[GGA-PBEsol] NaCd2InS4 (Cm, #8): G_H = 12.47 GPa, Young's modulus (Voigt–Reuss–Hill average) = 34.39 GPa, VRH Poisson's ratio = 0.379, polycrystalline P-wave velocity = 3.998 km s⁻¹, polycrystalline transverse sound velocity = 1.767 km s⁻¹, Debye temperature from elastic wave velocities = 201.7 K
[MACE-MPA-0 (machine-learned potential)] V4MoSn (Amm2): G_H = 62.86 GPa, Young's modulus (Voigt–Reuss–Hill average) = 167.0 GPa, highest phonon frequency at q = 0 for the cell used in the calculation = 280.9 1/cm, ΔH_mix relative to Mo5Sn (Cmmm) and V5Sn (Cmmm) = -63.57 meV atom⁻¹, VRH Poisson's ratio = 0.329, polycrystalline P-wave velocity = 5.646 km s⁻¹
[PET-OMAD-S (machine-learned potential)] ZrTi2WN2 (Amm2, #38): G_H = 124.8 GPa, Young's modulus (Voigt–Reuss–Hill average) = 315.4 GPa, VRH Poisson's ratio = 0.263, polycrystalline P-wave velocity = 6.720 km s⁻¹, polycrystalline transverse sound velocity = 3.809 km s⁻¹, Debye temperature from elastic wave velocities = 538.7 K
[PET-OMat-S+D3(BJ) (machine-learned potential)] In4GaPSb4 (Cm): G_H = 21.83 GPa, Young's modulus (Voigt–Reuss–Hill average) = 56.57 GPa, VRH Poisson's ratio = 0.295, empirical Vickers hardness estimate = 3.297 GPa, polycrystalline P-wave velocity = 3.700 km s⁻¹, polycrystalline transverse sound velocity = 1.994 km s⁻¹
[PET-OMat-S (machine-learned potential)] Hf5ZrFeAs2 (Amm2, #38): G_H = 61.46 GPa, Young's modulus (Voigt–Reuss–Hill average) = 159.1 GPa, highest phonon frequency at q = 0 for the cell used in the calculation = 222.1 1/cm, ΔH_mix relative to Zr6FeAs2 (P-62m) and Hf6FeAs2 (P-62m) = 15.34 meV atom⁻¹, VRH Poisson's ratio = 0.294, polycrystalline P-wave velocity = 4.263 km s⁻¹
[PET-OMat-S (machine-learned potential)] YRhZn3Cd (R3m, #160): G_H = 46.38 GPa, Young's modulus (Voigt–Reuss–Hill average) = 117.1 GPa, highest phonon frequency at q = 0 for the cell used in the calculation = 277.9 1/cm, ΔH_mix relative to YRhZn4 (F-43m) and YRhCd4 (F-43m) = 30.56 meV atom⁻¹, VRH Poisson's ratio = 0.263, polycrystalline P-wave velocity = 4.245 km s⁻¹
[PET-OMat-S (machine-learned potential)] YTi6Sn4 (R-3m, #166): G_H = 38.40 GPa, Young's modulus (Voigt–Reuss–Hill average) = 101.6 GPa, C11 = 148.4 GPa, C12 = 73.66 GPa, C13 = 51.36 GPa, C33 = 213.8 GPa
[GGA-PBEsol] LiLuRhSb (Imm2): G_H = 58.48 GPa, Young's modulus (Voigt–Reuss–Hill average) = 149.6 GPa, VRH Poisson's ratio = 0.279, polycrystalline P-wave velocity = 4.386 km s⁻¹, polycrystalline transverse sound velocity = 2.429 km s⁻¹, Debye temperature from elastic wave velocities = 313.1 K
[MACE-MPA-0 (machine-learned potential)] NiCu3Al2 (P3m1, #156): G_H = 43.43 GPa, Young's modulus (Voigt–Reuss–Hill average) = 116.3 GPa, C11 = 176.6 GPa, C12 = 97.20 GPa, C13 = 82.18 GPa, C33 = 206.7 GPa
[PET-OMat-S (machine-learned potential)] V3W2Al (P4/mmm, #123): G_H = 75.82 GPa, Young's modulus (Voigt–Reuss–Hill average) = 200.8 GPa, C11 = 305.3 GPa, C12 = 151.9 GPa, C13 = 131.6 GPa, C33 = 278.8 GPa
[MACE-MPA-0 (machine-learned potential)] Pd3Zn2O8 (C2/m): G_H = 37.38 GPa, Young's modulus (Voigt–Reuss–Hill average) = 101.8 GPa, VRH Poisson's ratio = 0.361, polycrystalline P-wave velocity = 5.241 km s⁻¹, polycrystalline transverse sound velocity = 2.441 km s⁻¹, Debye temperature from elastic wave velocities = 359.8 K
[MACE-MPA-0 (machine-learned potential)] Ti2V2ZnAlC2 (Imm2, #44): G_H = 81.66 GPa, Young's modulus (Voigt–Reuss–Hill average) = 208.2 GPa, highest phonon frequency at q = 0 for the cell used in the calculation = 600.2 1/cm, ΔH_mix relative to V4ZnAlC2 (P-6m2) and Ti4ZnAlC2 (P-6m2) = 15.15 meV atom⁻¹, VRH Poisson's ratio = 0.275, polycrystalline P-wave velocity = 7.235 km s⁻¹
[GGA-PBEsol] ordered Mg0.2Hg0.8S0.2Te0.8 (I-4m2, #119): G_H = 12.76 GPa, Young's modulus (Voigt–Reuss–Hill average) = 34.84 GPa, C11 = 67.31 GPa, C12 = 26.35 GPa, C13 = 37.52 GPa, C33 = 50.82 GPa
[PET-OMat-S (machine-learned potential)] Sc2Au3In (P-3m1): G_H = 26.28 GPa, Young's modulus (Voigt–Reuss–Hill average) = 72.09 GPa, C11 = 149.2 GPa, C12 = 80.22 GPa, C13 = 62.98 GPa, C33 = 137.0 GPa
[PET-OMat-S (machine-learned potential)] La4YCu5 (P4/mmm, #123): G_H = 20.70 GPa, Young's modulus (Voigt–Reuss–Hill average) = 55.32 GPa, C11 = 78.70 GPa, C12 = 43.52 GPa, C13 = 44.08 GPa, C33 = 86.07 GPa
[rVV10] Te2As2Se (R-3m, #166): G_H = 23.16 GPa, Young's modulus (Voigt–Reuss–Hill average) = 57.94 GPa, C11 = 93.20 GPa, C12 = 21.88 GPa, C13 = 24.45 GPa
[EAM (force field)] Co3Ni3Cu (P63/m, #176): G_H = 69.73 GPa, Young's modulus (Voigt–Reuss–Hill average) = 183.7 GPa, C11 = 281.2 GPa, C12 = 143.7 GPa, C13 = 93.07 GPa, C33 = 289.5 GPa
[SevenNet-l3i5 (machine-learned potential)] W2Mo2NbCrC6 (Cm): G_H = 144.5 GPa, Young's modulus (Voigt–Reuss–Hill average) = 376.4 GPa, highest phonon frequency at q = 0 for the cell used in the calculation = 708.9 1/cm, ΔH_mix relative to WMoCrC3 (Amm2) and WMoNbC3 (Amm2) = 26.87 meV atom⁻¹, VRH Poisson's ratio = 0.303, polycrystalline P-wave velocity = 7.000 km s⁻¹
[PET-OMAD-S (machine-learned potential)] TiTaSe4 (C2/m, #12): G_H = 28.09 GPa, Young's modulus (Voigt–Reuss–Hill average) = 70.97 GPa, highest phonon frequency at q = 0 for the cell used in the calculation = 265.4 1/cm, VRH Poisson's ratio = 0.263, polycrystalline P-wave velocity = 3.732 km s⁻¹, polycrystalline transverse sound velocity = 2.116 km s⁻¹
[PET-OMat-S (machine-learned potential)] Pd2Cu7Al2Sn (Imm2, #44): G_H = 34.03 GPa, Young's modulus (Voigt–Reuss–Hill average) = 93.79 GPa, highest phonon frequency at q = 0 for the cell used in the calculation = 266.9 1/cm, ΔH_mix relative to Pd2Cu7Sn3 (Imm2) and Pd2Cu7Al3 (Imm2) = 5.060 meV atom⁻¹, VRH Poisson's ratio = 0.378, polycrystalline P-wave velocity = 4.537 km s⁻¹
[PET-MAD-S 1.6 (machine-learned potential)] ordered Mg0.5Cd0.5Sn4Te5 (P4/m, #83): G_H = 20.70 GPa, Young's modulus (Voigt–Reuss–Hill average) = 52.79 GPa, highest phonon frequency at q = 0 for the cell used in the calculation = 168.5 1/cm, ΔH_mix relative to CdSn4Te5 (I4/m) and MgSn4Te5 (I4/m) = -0.039 meV atom⁻¹, VRH Poisson's ratio = 0.275, polycrystalline P-wave velocity = 3.274 km s⁻¹
[PET-MAD-S 1.6 (machine-learned potential)] RuBiPb (Fdd2): G_H = 40.50 GPa, Young's modulus (Voigt–Reuss–Hill average) = 104.1 GPa, highest phonon frequency at q = 0 for the cell used in the calculation = 204.3 1/cm, VRH Poisson's ratio = 0.285, polycrystalline P-wave velocity = 3.368 km s⁻¹, polycrystalline transverse sound velocity = 1.848 km s⁻¹
[MACE-MPA-0 (machine-learned potential)] La2Pd2Pt4Ga (C2, #5): G_H = 40.60 GPa, Young's modulus (Voigt–Reuss–Hill average) = 109.8 GPa, highest phonon frequency at q = 0 for the cell used in the calculation = 243.0 1/cm, ΔH_mix relative to La2Pt6Ga (C2/m) and La2Pd6Ga (C2/m) = -10.72 meV atom⁻¹, VRH Poisson's ratio = 0.352, polycrystalline P-wave velocity = 3.757 km s⁻¹
[HSE] ordered RhAsTe0.5Se0.5 (P21, #4): G_H = 91.92 GPa, Young's modulus (Voigt–Reuss–Hill average) = 226.8 GPa, ΔH_mix relative to RhAsTe (P213) and RhAsSe (P213) = 25.86 meV atom⁻¹, VRH Poisson's ratio = 0.234, polycrystalline P-wave velocity = 5.607 km s⁻¹, polycrystalline transverse sound velocity = 3.304 km s⁻¹